Simulation summary

formula  space group  method  density of states within about 0.4 eV of the Fermi level [states/eV per atom]
NiCu₆Ti  No. 25  SCAN  0.644